{"compound": "film of Be3Y on a-SiO2", "method": "r2SCAN with HSE06 band edges", "remark": "a learned potential made the glass; doubtful", "E_F − E_v at the interface [eV]": 6.06}
{"compound": "film of IrY on a-Al2O3", "method": "r2SCAN with HSE06 band edges", "remark": "a learned potential made the glass; doubtful", "E_F − E_v at the interface [eV]": 4.86}